{"compound": "Mg2La2Sb2N", "space_group": "I4/mmm", "system": "(100) surface, 9.1 Å film", "method": "hybrid DFT (HSE06)", "calculated minimum direct band gap [eV]": 0.322}
{"compound": "titanium chromium carbide Ti2Cr2C3", "space_group": "C2/m", "method": "DFT-PBEsol", "bulk modulus [GPa]": 224}
{"compound": "Cd3ZnS2Se2", "space_group": "Amm2", "system": "(010)-oriented surface, 10.5 Å thin film", "method": "hybrid DFT (HSE06)", "calculated minimum direct band gap [eV]": 2.035}
{"compound": "HgZn2Se2Te", "space_group": "P3m1", "system": "(11-20)-oriented surface, 4.2 Å thin film", "method": "MS0", "remark": "doubtful: it includes the strain energy of another functional's geometry", "surface energy σ [J m-2]": 0.18}